Simulation summary

| Crystal | Space group | System | Functional | Result |
|---|---|---|---|---|
| MoN2 | P-6m2 | (11-20) surface, 8.7 Å film | r2SCAN | WF 3.21 eV |
| W2TiSiC4 | P3m1 | B substituting for C (next to 4 W), 1 in 16 | r2SCAN | lattice parameter a 3.214 angstrom; lattice parameter c 10.99 angstrom; mean distance between the dopant and its 4 nearest neighbours 2.113 angstrom; ΔV/V (per-atom volumes) 0.533 % |
| HfMoN | P4/nmm | - | r2SCAN+rVV10+SOC | cell volume per atom 13.0 Å3/atom |
| Nb3WAl2C2 | P3m1, trigonal | Si_C defect (next to 6 Nb), 1 in 8 | rev-vdW-DF2 | average DOS within approximately ±0.4 eV of the Fermi level 0.406 states/eV per atom |
| TiAl5 | C2/m, monoclinic | (010) face, 4.3 Å film | HSE06 | WF 4.18 eV |
| VWFe2 | P4/mmm, tetragonal | - | PBEsol+SOC | average DOS within approximately ±0.2 eV of the Fermi level 0.524 states/eV per atom |
| L12 CrNi3 | - | - | r2SCAN | total magnetic moment per atom 0.55 μB per atom |
| MgSn5 | P-62m, hexagonal | neutral V_Sn defect (next to 2 Mg and 10 Sn), 36-atom cell, Mg-rich | SevenNet-0 (machine-learned potential) | formation energy E_f 0.12 eV |